First-principles data

We ran LDA on the (110) face of Al₂GaN₄Sc (space group P4mm, No. 99) (10.7 Å thick layer) and found that its calculated minimum direct energy gap is 0.909 eV.

When Te substituting for Se in In2SeS (space group R3m) (1 in 7) is calculated with LDA (remark: doubtful: it includes the strain energy of another functional's geometry), the ΔE_sub is 0.5 eV.